Compound  Space group  System  Method  Remark  Result
orthorhombic GeSi$_5$  Imm2, No. 44  -  DFT-LDA  doubtful: it includes the strain energy of another functional's geometry  formation enthalpy 0.01 eV/atom
Ti3Sn  Cmcm  (001) surface, 4.7 Å film  MACE-MPA-0 (machine-learned potential)  -  specific surface energy 1.47 J/m2
orthorhombic As$_2$GeMg  Pna2$_1$, No. 33  (010) face, 4.2 Å thick film  SCAN  -  EA 4.17 eV
orthorhombic ordered GeS$_{0.5}$Se$_{0.5}$  Pmc2$_1$, No. 26  freestanding sheet, N = 2 layers  rev-vdW-DF2  -  cleavage energy 0.51 J/m2
orthorhombic Na$_2$S$_2$Zn  Ibam, No. 72  $\mathrm{v_{Zn}}$[0], 30-site supercell  DFT (PBE)  -  mean radial displacement of the defect's first coordination shell (positive outward) 0.182 Å; maximum host-atom displacement 0.758 Å
2H-CGe  -  -  DFT (PBEsol)  -  a-axis length 3.228 Å; c-axis length 5.311 Å; crystal density 5.864 g/cc; avg. NN distance r$_{NN}$ 1.979 Å; minimum interatomic distance excluding H atoms 1.979 Å
zinc-blende Si$_{0.5}$Ge$_{0.5}$  -  (110) face, slab thickness 9.8 Å, H-passivated  WC  -  ionization energy 4.48 eV
trigonal Be$_2$GaTi$_3$  P$\bar{3}$m1, No. 164  $\mathrm{Be_{Ti}}$[0] (next to 6 Be, 2 Ga and 6 Ti), 36 atoms per supercell, pure elements as reference  DFT (PBEsol)  -  E$_f$ 0.43 eV
tetragonal AsGa$_2$InP$_2$  P4mm, No. 99  -  PET-OMAD-S (machine-learned potential)  -  formation enthalpy -0.03 eV/atom
Ga$_4$In$_2$S$_5$Se  -  $\mathrm{Cd_{Ga}}$ (site 1 of 4) in a sheet, 1 out of 12  DFT (PBEsol)  -  net spin magnetic moment per cell 1 μB; highest spin moment of any atom 0.233 μB
tetragonal ordered Ge$_{0.5}$Si$_{2.5}$N$_4$  I$\bar{4}$, No. 82  $\mathrm{v_{Si}}$[0] (site 1 of 2), 28-site supercell  DFT (PBEsol)  -  theoretical largest gap near E$_F$ 2.944 eV; theoretical occupied-unoccupied gap 0.000 eV
orthorhombic Cd$_3$SSe$_2$  Imm2, No. 44  (010) face, 12.7 Å thick film  r2SCAN meta-GGA  -  EA 4.36 eV